DFT results

Compound	Symmetry	Functional	a-axis lattice constant [Å]	experiment
Ba	Im-3m	SCAN	5.055	a = 5.02 Å (bcc)